elementary step RuCl2(CO)3* + O* ⟶ RuCl2(CO)2* + CO2* on O-precovered Ru(0001) at 10.1 O per nm², supercell area of 1.59 nm² by harmonic transition-state theory on RPBE//rev-vdW-DF2 (remark: the barrier may be too high, as the path starts above the reactants' lowest state; the barrier may be too low, as DFT didn't follow the whole path; a lower path may have been missed; DFT didn't follow the whole path; may be too fast, as any rise to the separated fragments isn't counted) -> lg(kf/s⁻¹) at 200 °C, site-normalised, unit coverages -8.7, lg(kf/s⁻¹) at 300 °C, site-normalised, unit coverages -4.9, lg(kf/s⁻¹) at 400 °C, site-normalised, unit coverages -2.1
a-SiOₓ (x = 1.75, Si40O70 model), one He atom by r2SCAN+rVV10 (remark: not checked against measurements; the glass is a bond-switching model) -> median of ETS − E_gas for permeation over 5 cells (TS: highest point of the easiest path through the glass, gas: free-gas reference state) 0.22 eV, gas permeation activation barrier with zero-point vibrational energy (free gas to the highest point on the easiest path through the amorphous matrix, median for 5 cells) 0.27 eV
low-cristobalite SiO2(101) with 4.9 Si–CH3 per square nanometre, etch step (*O)3Si(CH3) + HF(g) + HF(g) → (*O)2SiF(CH3) + *OH + HF(g) (HF breaking the Si-O back bond, with a second HF as the proton's relay), cell area 1.63 nm² by r2SCAN+rVV10 (remark: this method missed its lab check on barriers; a higher saddle may lie on the way; the saddle covers only a later part of the step) -> forward barrier from the adsorbed state 1.32 eV, relative TS energy (separated reactants = 0) 0.35 eV
alpha-alumina (R-3c, No. 167), defect pair of Ca substituting for Al and Mg substituting for Al, charge -1, spin 1/2, about C1 symmetry, nucleus: O with 2 Al at 1.85 to 1.92 Å, 1 Mg at 1.99 Å and 1 Ca at 2.12 Å, with the most spin by hybrid DFT (HSE06) -> net p-electron spin within the atom's projector augmented-wave sphere 0.425 electrons